Computed values

Crystal  Space group  Method  net magnetization [μ_B/atom]
pseudowollastonite-type BaGeO3  C2/c  HSE06  0.0
monoclinic Na2Ba4Ca3MgB6N12  Cm, #8  r2SCAN  0.0
β-GaS  P63/mmc  r2SCAN+rVV10  0.0
tetragonal Pd2AuCd  P4/mmm, #123  r2SCAN  0.0
tetragonal Mn15FeV4N20  P-4, #81  r2SCAN  0.3
hexagonal AlIrO3  P6_3/mmc, #194  r2SCAN  0.0
orthorhombic TiV2MoO10  Pmn2_1, #31  r2SCAN+U  0.0
SrPbTe2  R-3m  r2SCAN+rVV10  0.0